DFT results

## Si: silicon with 1 C, 1 O, 1 Si and 1 H added, structure faf63c
PBEsol results
energy change from the start: -3.23 eV

## K2Si4O9 (C2)
r2SCAN+rVV10 results
magnetic moment per atom: 0.00 μB per atom

## ScPtB4 (Cmmm)
r2SCAN results
ρ_calc: 7.96 g/cm³
energy above the convex hull of competing phases: 99 meV atom⁻¹
cohesive energy (E_coh): 6.22 eV/atom
electronic density of states at the Fermi level N(E_F): 0.43 per eV per atom

## Ge in Al18Ga30N48 at +1% strain
HSE (32% exact exchange) results
energy referenced to the fully relaxed bulk binaries: 6 meV per cation